Simulation summary

crystal  symmetry  system  theory  cell volume per atom [Å³ per atom]
Ga2TeSe  R-3m  +2% biaxial strain in the (11-20) plane  PET-OMat-S (machine-learned potential)  24.2
Cu5Pt3  P-6m2  -  EAM (force field)  12.9